Calculated properties

Crystal  Symmetry  System  Functional  Result
monoclinic ordered In$_{0.5}$Al$_{1.5}$O$_3$  Cm  +1% biaxial strain parallel to (001)  PW91  harmonic average of the effective mass of holes over crystal directions 3.506 m₀
BiNbS$_2$Se$_2$  -  atomically thin sheet  revPBE  electron affinity (EA) 5.1 eV